Simulation summary

crystal, symmetry, case, method, result
cubic iron arsenide Fe3As, Pm-3m, -, hybrid DFT (HSE06), DOS within ~0.2 eV of E_F 0.212 states/eV per atom; electron spin polarization in an energy window around E_F 8.09 %; max. atomic spin moment m_s 3.002 Bohr magnetons
hexagonal nickel germanide Ni2Ge, P63/mmc, "Zr_Ni defect (14-fold site), 1 out of 24", hybrid DFT (HSE06), substitutional energy -0.47 eV